Calculated properties

Q: What does GW (G₀W₀@r2SCAN) give for monoclinic Cu4Zr2Te5S in Cm?
A: The theoretical min. direct gap is 0.788 eV.

Task: estimate the hybrid DFT (HSE06) result for orthorhombic CoAsO4 in Pnc2.
Answer: theoretical min. direct gap 3.475 eV